Q: What does r²SCAN give for Cd₃O₂Cl₂ [P2₁/c, #14]?
A: The K/G is 3.31, the longitudinal sound velocity is 4.31 km s⁻¹, the transverse elastic wave velocity vt is 2.00 km s⁻¹, the average acoustic velocity is 2.25 km s⁻¹, the Debye temp. is 254 K and the κ_min is 0.66 W m⁻¹ K⁻¹.